Compound, Space group, System, Functional, Strain energy per atom [meV/atom], Uniaxial stress (tension positive) [GPa]
WMo2S6, "P3m1, trigonal", +2% axial strain along [11-20] at fixed cross-section, PET-OMAD-S+D3(BJ) (machine-learned potential), 4.884, 4.786